Task: estimate the r2SCAN result for a free-standing 1.65 nm thick (101) film of Pt2Si (I4/mmm) (15 atomic layers, both faces Pt-terminated and cut 0.82 Å above the next Si layer) (remark: not checked against measurements).
Answer: excess energy with respect to bulk at 0 K 0.165 eV atom⁻¹ and effective surface energy γ_eff at 0 K (excess energy per nominal area) 1.41 J m-2